Simulation summary

clean (111) surface of copper, ethanol adsorbed, 0.88 nm² supercell by r²SCAN+rVV10 => d(O_ads–Cu_surf), shortest 2.19 Å, net QTAIM (Bader) charge of the adsorbed species 0.00 e